Computed values

* trigonal CoNi₂Si₆ (10-10) surface [P-3m1, #164], 6.6 Å film: PBEsol mean distance to the nearest neighbour 2.275 Å, distance between the film's outermost nuclei 5.372 Å, shortest distance between two atoms 2.235 Å
* cubic CoMnSn₂ (110) surface [Fm-3m, #225], 4.4 Å film: PBEsol (remark: not the ground state) net moment 1.07 μB per atom
* orthorhombic ZnGeN2 [Pna21], (100) surface, 5.4 Å film: HSE06@PBE computed smallest direct gap 2.808 eV [experimental value: bulk ZnGeN2 (Pna21): band gap = 3.2 eV]
* Ga₂Ta₃, (100) surface slab, about 10 Å thick: PBEsol work function 4.45 eV